{"formula": "SnPtS₄", "sg": "C2/m, no. 12", "xc": "rev-vdW-DF2", "average distance between S and its 3 nearest neighbours [Å]": 2.497}